Computed values

LAK run on MoPtS2Te2 (space group P3m1, no. 156) finished: calculated VBM–CBM gap = 0.00 eV